Simulation summary

YRh4Ga6 (space group P-6m2), gold at the rhodium position (10-fold site), 1 in 12
functional: HSE06
substitutional energy: 0.9 eV

Nb3Al8 (space group C2/m)
functional: r2SCAN
shortest interatomic contact: 2.696 Å